Simulation summary

Compound  Symmetry  Case  Functional  Theoretical band-gap energy [eV]
In$_4$GaP$_2$Sb$_3$  #160  under biaxial strain of +2.4% in the (0001) plane, other dimensions fixed  HSE06  0.0